Simulation summary

Q: What does GGA-PBEsol give for PtPdHgIn intermetallic (Pmmm, #47)?
A: The mean atomic volume is 17.2 Å³/atom.

Q: What does GFN1-xTB (tight binding) give for B$_{4}$SbAsP$_{2}$ (Pm, #6) (+4.5% shear strain between [010] and [001])?
A: The average electron effective mass is 0.54 mₑ.

Q: What does MACE-MPA-0 (machine-learned potential) give for RuCu$_{3}$Al$_{8}$ intermetallic (C222, #21) (+1.2% biaxial strain in the (010) plane)?
A: The mean atomic volume is 15.4 Å³/atom.

Q: What does HSE06 give for CoMnO$_{2}$F$_{2}$ (Cmmm, #65) (remark: not the ground state)?
A: The highest spin moment of any atom is 3.487 Bohr magnetons.